Simulation summary

Compound, Case, Method, Remark, Harmonic band position averaged over modes with intensities as weights [cm-1]
"hydroxylated anatase TiO₂(001), with 4.7 terminal OH per nm²", "band of the O-H stretch of hydrogen-bonded OH bonded to Ti (the lower in wavenumber of 2 such; 2 modes per cell), cell area 1.3 nm²", PBEsol, such values missed their lab check in r2SCAN+rVV10; the real surface's full reconstruction is left out, 2605